DFT results

compound	symmetry	system	experiment	theory	remark	result
Ca2ZnO3	Immm, #71	-	-	HSE06 hybrid DFT	-	incompressibility 129 GPa
BeCu2I4	I-42m, #121	-	-	GFN1-xTB (tight binding)	-	softest optical mode frequency at q = 0 (negative if unstable) 55.04 1/cm
InN	P42/mnm, #136	-1.5% equibiaxial strain in (001)	unstrained InN (P63mc): band gap = 0.69 eV	DFT-LDA	-	calculated energy band gap 0.00 eV
IrCo3	C2/m	-	-	SevenNet-0 (machine-learned potential)	-	E_f 0.03 eV per atom
FeNi5	P-62m	-	-	r2SCAN meta-GGA	-	polycrystalline shear wave velocity 3.146 km s⁻¹; Debye temperature from elastic wave velocities 475.6 K
MnHg3Se4	P-43m, #215	ferromagnetic (001) planes stacked antiferromagnetically	-	WC	doubtful: it includes the strain energy of another functional's geometry	total energy relative to the ferromagnetically initialized calculation -24.91 meV per Mn atom
ZrWSn2S8	C2/m, #12	-	-	DFT-LDA	-	N(E) within ~0.4 eV of E_F 0.391 states/eV per atom
Ba2CoZnN2	Pmmm, #47	-	-	HSE06 hybrid DFT	-	total magnetic moment per atom 0.00 μ_B/atom
Ti4MoCo3	P4/mmm, #123	-	-	DFT (PBEsol)	-	N(E) within ~0.2 eV of E_F 0.935 states/eV per atom
Zr2FeIn	P4/mmm, #123	-	-	PET-OMat-S (machine-learned potential)	-	G_H 26.33 GPa; Young's modulus (Voigt–Reuss–Hill average) 72.81 GPa; stiffness matrix element C11 163.1 GPa; stiffness matrix element C12 73.94 GPa; stiffness matrix element C13 75.37 GPa; stiffness matrix element C33 156.9 GPa
K4Cu2AsSb	Amm2, #38	uniaxial strain ε = -3% along [100]	-	r2SCAN meta-GGA	-	cell volume per atom 29.9 A^3/atom
BaCaHgP2	Cmc21, #36	-	-	r2SCAN meta-GGA	-	hole effective mass m_h* harmonically averaged over directions 0.275 m_0
Pd6Au5Ag	P2/m	-	-	MACE-MPA-0 (machine-learned potential)	-	cell volume per atom 16.7 A^3/atom
Mg4MnCd3S4Te4	Cm, #8	uniaxial strain ε = +4.5% along [010]	-	DFT (PBEsol)	doubtful	hole effective mass m_h* harmonically averaged over directions 0.842 m_0
Hg2Cd3S3Se2	Imm2	-	-	MACE-MPA-0 (machine-learned potential)	-	G_H 14.00 GPa; Young's modulus (Voigt–Reuss–Hill average) 38.04 GPa; Hill-averaged Poisson ratio 0.358; polycrystalline longitudinal sound velocity 3.292 km s⁻¹; polycrystalline shear wave velocity 1.547 km s⁻¹; Debye temperature from elastic wave velocities 170.4 K
Cu2In3Au2	C2/m	-	-	HSE12	-	calculated energy band gap 0.00 eV
CO2	P42/mnm, #136	under 2 GPa pressure	-	r²SCAN+D3(BJ)	doubtful: two programs disagree under rVV10	hole effective mass m_h* harmonically averaged over directions 2.469 m_0
Ta2Al3Ti2	R-3m, #166	-	-	HSE06 hybrid DFT	-	calculated energy band gap 0.00 eV
Ba2Si3Ge	Imm2, #44	-	-	DFT (PBEsol)	-	cell volume per atom 25.1 A^3/atom
Sn4C2AsSe	P-6m2, #187	-	-	DFT-LDA	-	N(E) within ~0.2 eV of E_F 0.260 states/eV per atom
Sc4SeS3	Cmmm, #65	-	-	r2SCAN meta-GGA	-	E_f -2.04 eV per atom
SbGaSeTe2	R3m, #160	under 4 GPa pressure	-	r²SCAN+D3(BJ)	-	cell volume per atom 25.6 A^3/atom
ZrFe2In5	I4/mmm, #139	-	-	DFT (PBEsol)	-	E_f 0.00 eV per atom
Ta3Mo2Rh	P4/mmm	-	-	SevenNet-l3i5 (machine-learned potential)	-	softest optical mode frequency at q = 0 (negative if unstable) 62.84 1/cm
IrTi4Al5	P4/mmm, #123	-	-	HSE06 hybrid DFT	-	softest optical mode frequency at q = 0 (negative if unstable) 71.71 1/cm
PbHgSeTe	P3m1	on the lattice of CdHgSeTe	-	DFT (PBEsol)	-	calculated energy band gap 0.00 eV
IrPt2PdSi4	Pm, #6	uniaxial strain ε = -0.8% along [001]	-	DFT-LDA	-	N(E) within ~0.2 eV of E_F 0.237 states/eV per atom
CsErO2	R-3m, #166	-	-	OFR2	-	maximum site-projected spin moment 2.866 μB
AuAg2Te2	C2/m	-1.2% biaxial strain in the (010) plane	-	PET-MAD-S 1.6 (machine-learned potential)	-	cell volume per atom 24.4 A^3/atom
CuHg2InS4	Cm	-	-	DFT-LDA	doubtful: it includes the strain energy of another functional's geometry	E_f -0.40 eV per atom
Cs2AuH5	I4mm	-	-	r2SCAN meta-GGA	-	electron band mass 0.78 m_0
MnCo2Ni	I-4m2, #119	-	-	r2SCAN meta-GGA	doubtful	orbital part of the moment on the most strongly magnetic element 0.014 μB